Computed values

| Crystal | Symmetry | System | Functional | Remark | Result |
|---|---|---|---|---|---|
| ordered Ga0.875Al0.125P0.5As0.5 | R3m | neutral As vacancy (site 1 of 4), supercell size: 48 atoms | SCAN+rVV10 | doubtful: the moment doesn't fit the electron count, so bands are partly filled on this k-mesh | net spin magnetisation per cell 0.878 μB; largest atomic spin magnetic moment 0.112 μB |
| beta-lead(IV) oxide | - | Pb-site Ta, 1 of 8 replaced | r2SCAN | doubtful | substitution energy E_sub -7.50 eV |
| Mg2Au3Ag4 | C2/m | (100) surface, 8.7 Å film | LDA | doubtful: it includes the strain energy of another functional's geometry | γ_surf 1.33 J/m2 |
| MgLa4Cu | P4/mmm | Mg-site Au, 25% Au doping | r2SCAN | - | DOS within ~0.4 eV of E_F 1.087 states/eV per atom |
| L10 iron platinum | - | Pt-site Cd, 1 of 16 replaced | r2SCAN | - | DOS within ~0.4 eV of E_F 0.585 states/eV per atom; spin polarization P close to the Fermi level -56.65 %; largest atomic spin magnetic moment 3.302 μB |
| AuIn8 | I4/mmm | - | HISS | - | DOS within ~0.2 eV of E_F 0.365 states/eV per atom |
| HfZr3WC5 | R3m | - | LDA | - | DOS within ~0.4 eV of E_F 0.245 states/eV per atom |
| ZrSeHI | R3m | free-standing 2D crystal, 2 layers thick | rev-vdW-DF2 | doubtful | ionization potential (IP) 3.18 eV |
| ordered Sn0.5Ge0.5O2 | Pmmm | - | r2SCAN | - | a 3.043 Å; lattice constant b 6.492 Å; lattice parameter c 6.537 Å |
| δ-platinum dibismuthide | - | - | SevenNet-l3i5 (machine-learned potential) | without LO-TO splitting | ω_max(Γ) 133 cm^-1 |
| ordered Ga0.75Al0.25P | I-42m | Ga-site In (site 2 of 2), 1 of 15 replaced | r2SCAN | - | substitution energy E_sub 0.44 eV |
| PtNi2Cu3 | P-6m2 | (11-20) surface, film thickness 3.9 Å | PBEsol | - | net magnetization 0.22 Bohr magnetons per atom |
| ordered SrMgSi0.5Ge0.5 | P4mm | neutral Sr vacancy (next to 4 Ge, 4 Mg and 1 Si), pure-element reservoirs, 24-atom supercell | AM05 | doubtful: it includes the strain energy of another functional's geometry | formation energy E_f 2.51 eV |
| Ni3AuBi8 | R-3 | (0001) surface, 7.5 Å film | HSE06 | doubtful: it includes the strain energy of another functional's geometry | γ_surf 0.70 J/m2 |
| Cu2NiZnTe4 | I-42m | - | r2SCAN | - | a 5.870 Å; lattice parameter c 11.73 Å |
| Ti3Sn | Pm-3m | Sn-site Zr, 1 of 8 replaced | HSE06 | - | DOS within ~0.4 eV of E_F 0.870 states/eV per atom |